Computed values

MS1 gives Sc$_8$AsP$_5$S$_2$ (space group Immm, No. 71) a density of states within about 0.4 eV of the Fermi level of 0.230 states/eV per atom.
r2SCAN+D3(BJ) gives V$_2$TiReS$_8$ (space group Pmm2, No. 25) a density of states within about 0.4 eV of the Fermi level of 0.198 states/eV per atom, a spin polarisation near the Fermi level of 51.46 %, a shear modulus (Hill average) of 34.16 GPa, a Young's modulus (Hill average) of 85.07 GPa, a largest spin moment on one atom of 0.904 μB and a Poisson's ratio (Hill average) of 0.245.
DFT (PBEsol) gives CoMo$_{11}$ (space group Immm, No. 71) a density of states within about 0.4 eV of the Fermi level of 0.835 states/eV per atom, a spin polarisation near the Fermi level of -5.91 % and a largest spin moment on one atom of 1.308 μB.
r2SCAN meta-GGA predicts that WCu$_6$Al$_5$ (space group Cmmm, No. 65) has a density of states within about 0.4 eV of the Fermi level of 0.350 states/eV per atom.
BEEF-vdW gives Ta$_5$V$_3$N$_6$ (space group C2/m, No. 12) a density of states within about 0.4 eV of the Fermi level of 0.477 states/eV per atom.
WC gives Zr6MnAu (space group Pmmm) a density of states within about 0.4 eV of the Fermi level of 1.084 states/eV per atom.
r2SCAN meta-GGA predicts that MoCoGe (space group Pnma, No. 62) (pressure: 2 GPa) (remark: doubtful: the average over energy may be far from the value at the Fermi level itself, and can even change the other way) has a density of states within about 0.4 eV of the Fermi level of 0.831 states/eV per atom.
AM05 gives anticotunnite Mg$_2$Ge (+0.8% (001) biaxial strain) a density of states within about 0.4 eV of the Fermi level of 0.222 states/eV per atom.
r2SCAN+SOC predicts that RbRaF$_6$ (space group P3, No. 143) (remark: doubtful: the cells may differ in a second way, such as a distortion that only some of them made, so their differences needn't come from the stated change) has a density of states within about 0.4 eV of the Fermi level of 0.394 states/eV per atom.
r2SCAN meta-GGA predicts that TaSn$_3$S$_2$Se$_6$ (space group P3m1, No. 156) has a density of states within about 0.4 eV of the Fermi level of 0.210 states/eV per atom.
WC predicts that Lu$_9$ZnGa$_2$ (space group Cmmm, No. 65) has a density of states within about 0.4 eV of the Fermi level of 0.997 states/eV per atom.
r2SCAN meta-GGA gives Nb$_{11}$Ru (space group Immm, No. 71) (+3% uniaxial deformation along [010], cell otherwise fixed) a density of states within about 0.4 eV of the Fermi level of 1.111 states/eV per atom, an energy relative to the unstrained cell of 12.72 meV/atom and a uniaxial stress, positive in tension of 7.904 GPa.
HSE06 hybrid DFT predicts that Ti$_8$SnGeN$_4$O$_2$ (space group Imm2, No. 44) (-3.6% biaxial strain parallel to (001), zero out-of-plane strain) has a density of states within about 0.4 eV of the Fermi level of 0.371 states/eV per atom.
HSE12s predicts that NiAg2Cu2Ir2 (space group P1) (P1 order with 68% unlike pairs) has a density of states within about 0.4 eV of the Fermi level of 0.475 states/eV per atom.
r2SCAN meta-GGA predicts that V5W3Pd4 (space group I4mm) (I4mm order with 50% unlike pairs) has a density of states within about 0.4 eV of the Fermi level of 0.761 states/eV per atom.
SCAN gives Sc$_4$ZrS (space group C2/c, No. 15) (pressure: 2 GPa) a density of states within about 0.4 eV of the Fermi level of 0.943 states/eV per atom.